| crystal | space group | case | method | remark | result |
|---|---|---|---|---|---|
| monoclinic hafnium dioxide | #14 | Ta$_\text{Hf}$–Lu$_\text{Hf}$ | DFT-HSE06 | shallow levels aren't counted | max. stable charge state 1 e; lowest stable net charge -2 e |
| 3C-SiC | F-43m | vacancy of Si next to interstitial H | DFT-HSE06 | v_Si–H_i(+1) can rearrange into a lower defect; v_Si–H_i can rearrange into a lower defect; shallow levels aren't counted | max. stable charge state 1 e |
| wurtzite GaN | P63mc | Mn on Ga's site next to O on N's site | DFT-HSE06 | shallow levels aren't counted | max. stable charge state 2 e; lowest stable net charge 0 e |